| compound | system | method | remark | result |
|---|---|---|---|---|
| CH2C(O)CHCC on Ru(10-11) | - | rev-vdW-DF2 | this method missed its lab check | formation energy (against CH4(g), H2O(g) and H2(g)) 4.28 eV |
| AlHCp adsorbed on Al/Rh-terminated RhAl(110) | - | RPBE//rev-vdW-DF2 | the same calculation in rev-vdW-DF2 missed its lab check; some starts fell apart, so it may be short-lived | formation energy (against Al(s), CH4(g) and H2(g)) 5.74 eV |
| N on O's site in amorphous InGaZnO4 (cooled at 270 K/ps) | at an O site originally bonded to Ga at 1.88 Å, In at 2.08 Å, Zn at 2.28 Å, In at 2.36 Å, Fermi level at the conduction band minimum, against ½N2 and ½O2 | DD-PBE0 | a learned potential made the glass; not checked against measurements, and a related check on crystals missed; one site in one model | formation energy (charge -1) 3.16 eV |
| H adatom on Rh(111) already carrying 6.0 I atoms/nm² | surface cell area 1.01 nm² | r2SCAN+rVV10//rev-vdW-DF2 | the same calculation in rev-vdW-DF2 missed its lab check on clean surfaces; the slab's lower magnetic state isn't used | formation energy (against H2(g)) -0.41 eV; change in adsorption energy from the clean surface (positive if weaker) 0.22 eV |
| cyclo[C(CHCH2)CHCHCHCH] adsorbed on Mo(110) | - | RPBE//rev-vdW-DF2 | the same calculation in rev-vdW-DF2 missed its lab check | formation energy (against CH4(g) and H2(g)) 7.13 eV |
| [Al(CH3CH(CH2)CH3)3Cl] adsorbed on the Al3Sc(111) slab with both Al and Sc in its terminating layer | - | RPBE//rev-vdW-DF2 | the same calculation in rev-vdW-DF2 missed its lab check | formation energy (against Al(s), CH4(g), HCl(g) and H2(g)) 8.86 eV |
| adsorbed SiIN(CH3)2 on Si-terminated C54-TiSi2(111) | - | RPBE//rev-vdW-DF2 | the same calculation in rev-vdW-DF2 missed its lab check | formation energy (against CH4(g), NH3(g), SiH4(g), HI(g) and H2(g)) 1.34 eV |
| CNH2 on Ir(111) | - | r2SCAN+rVV10//rev-vdW-DF2 | the same calculation in rev-vdW-DF2 missed its lab check | formation energy (against CH4(g), NH3(g) and H2(g)) 0.54 eV |